Crystal & System & Method & Remark & Result \\
\hline
non-crystalline HfO$_2$ with 6.7 surface OH groups per square nanometer & reaction O-H* + HfCp(NMe2)3 → O-Hf(C5H5)(NMe2)2* + HNMe2 (HfCp(NMe2)3 = (cyclopentadienyl)tris(dimethylamido)hafnium) at a full inhibitor layer of 1,3-dimethylimidazol-2-ylidene (bound by IMe + H* → C5H9N2*; 0.8 per nm²), cell footprint 1.19 nm², gas pressure set to 10 Pa & transition-state theory on r2SCAN+rVV10 & not checked against measurements; from a constrained structure, not a true saddle; one patch of a glass that a learned potential made; the rate leaves out the wait in a deeper state, so may be far too fast; the top may be a constrained point on the way into the layer; with estimated vibrations & log10(r$_{net}$ / s⁻¹) per site at 250 °C, competing reactions neglected 2.7; log10(r$_{net}$ / s⁻¹) per site at 350 °C, competing reactions neglected 1.3 \\
methylated amorphous SiO2 (a model of SiOCH), with 2.8 Si-CH3 and 1.4 OH per nm² & reaction O-H* + Ru(EtCp)2 → O-Ru(EtCp)* + EtCpH (Ru(EtCp)2 = bis(ethylcyclopentadienyl)ruthenium) at a full inhibitor layer of (3-aminopropyl)triethoxysilane (bound by APTES + H* → SiC7H18NO2* + C2H6O; 0.7 per nm²), 1.45 nm² cell, gas at 10 Pa & transition-state theory on HSE06-D3(BJ)//r2SCAN+rVV10 & not checked against measurements; one patch of a glass that a learned potential made; the slab may have a lower form; with estimated vibrations & log10(r$_{net}$ / s⁻¹) per site at 150 °C, competing reactions neglected -26.4; log10(r$_{net}$ / s⁻¹) per site at 250 °C, competing reactions neglected -20.7; log10(r$_{net}$ / s⁻¹) per site at 350 °C, competing reactions neglected -17.2 \\
TiN (100), bare & reaction Ru(EtCp)2 → C14H17Ru* + H* (by C-H scission, on the surface's metal atoms; Ru(EtCp)2 = bis(ethylcyclopentadienyl)ruthenium) at a full inhibitor layer of methanesulfonic acid (bound by MeSO3H → CH3SO3* + ½ H2; 5.6 per nm²), cell footprint 1.78 nm², gas pressure set to 10 Pa & transition-state theory on r2SCAN+rVV10 & not checked against measurements; a surface atom is drawn up, over an unknown barrier; from a constrained structure, not a true saddle; its electronic state is in doubt; the final products' energy is unknown; with estimated vibrations & log10(r$_{net}$ / s⁻¹) per site at 150 °C, competing reactions neglected -71.9; log10(r$_{net}$ / s⁻¹) per site at 250 °C, competing reactions neglected -58.4; log10(r$_{net}$ / s⁻¹) per site at 350 °C, competing reactions neglected -49.1 \\
bare Cu(111) & reaction Ru(EtCp)2 → Ru(EtCp)* + EtCp* (Ru(EtCp)2 = bis(ethylcyclopentadienyl)ruthenium) at a full inhibitor layer of 1,2,4-triazole (bound by triazole → C2H2N3* + ½ H2; 5.4 per nm²), less one molecule per cell,, 1.48 nm² cell, gas at 10 Pa & transition-state theory on rev-vdW-DF2//r2SCAN+rVV10 & not checked against measurements; a lower path may exist; a product has no bond to the surface, and might desorb; from a constrained structure, not a true saddle; the inhibitors move aside, over an unknown barrier; the product can fall back, so it assumes a further step that takes 1 s; with estimated vibrations & log10(r$_{net}$ / s⁻¹) per site at 150 °C, competing reactions neglected -30.1; log10(r$_{net}$ / s⁻¹) per site at 250 °C, competing reactions neglected -26.8; log10(r$_{net}$ / s⁻¹) per site at 350 °C, competing reactions neglected -24.5 \\
bare W(110) & reaction HfCpCl3 → Hf(C5H5)Cl2* + Cl* (HfCpCl3 = trichloro(cyclopentadienyl)hafnium) at a full inhibitor layer of butanethiol (bound by BuSH → C4H9S* + ½ H2; 6.1 per nm²), less one molecule per cell,, 1.48 nm² cell, gas at 10 Pa & transition-state theory on rev-vdW-DF2//r2SCAN+rVV10 & not checked against measurements; from a constrained structure, not a true saddle; the inhibitors move aside, over an unknown barrier; the product can fall back, so it assumes a further step that takes 1 s; the reference layer relaxed to a lower form; the top may be a constrained point on the way into the layer; with estimated vibrations & log10(r$_{net}$ / s⁻¹) per site at 150 °C, competing reactions neglected -32.0; log10(r$_{net}$ / s⁻¹) per site at 250 °C, competing reactions neglected -28.8; log10(r$_{net}$ / s⁻¹) per site at 350 °C, competing reactions neglected -26.5 \\
clean (0001) facet of Ru & reaction HfCl4 → HfCl3* + Cl* at a full inhibitor layer of p-toluidine (bound by toluidine → C7H8N* + ½ H2; 1.9 per nm²), cell footprint 1.57 nm², gas pressure set to 10 Pa & transition-state theory on optB88-vdW//r2SCAN+rVV10 & not checked against measurements; an unconfirmed saddle; the inhibitors move aside, over an unknown barrier; the product can fall back, so it assumes a further step that takes 1 s; the top may be a constrained point on the way into the layer; with estimated vibrations & log10(r$_{net}$ / s⁻¹) per site at 150 °C, competing reactions neglected 2.7; log10(r$_{net}$ / s⁻¹) per site at 250 °C, competing reactions neglected -0.3; log10(r$_{net}$ / s⁻¹) per site at 350 °C, competing reactions neglected -2.4 \\